Simulation summary

Within r2SCAN meta-GGA, a hydrogen–tin defect pair (H_i–Sn_Ga) in hexagonal gallium nitride (charge 0) (remark: such values missed their lab check, which had only other elements) is found to have a Ga 2p core-electron binding energy shift ΔCEBE referenced to defect-free bulk (initial-state model, mean of 2 atoms at a distance of 2.4 Å from the defect centre) of -0.11 eV, a Ga 2p core-electron binding energy shift ΔCEBE referenced to defect-free bulk (initial-state model, mean of 2 atoms at a distance of 2.8 Å from the defect centre) of 0.11 eV, a Ga 2p core-electron binding energy shift ΔCEBE referenced to defect-free bulk (initial-state model, mean of 2 atoms at a distance of 3.4 Å from the defect centre) of -0.01 eV, an initial-state Ga 2p core-level shift ΔEB with respect to the perfect crystal for the atom at 3.5 Å from the defect centre of 0.00 eV and a Ga 2p core-electron binding energy shift ΔCEBE referenced to defect-free bulk (initial-state model, mean of 3 atoms at a distance of 4.1 Å from the defect centre) of 0.12 eV. Within r2SCAN meta-GGA, ruthenium replacing gallium (RuGa) in zinc blende gallium arsenide (charge +1) (remark: such values missed their lab check, which had only other elements; one k-point can split like atoms by about 0.3 eV) is found to have a Ga 2p core-electron binding energy shift ΔCEBE referenced to defect-free bulk (initial-state model, mean of 11 atoms at a distance of 4.0 Å from the defect centre) of 0.21 eV.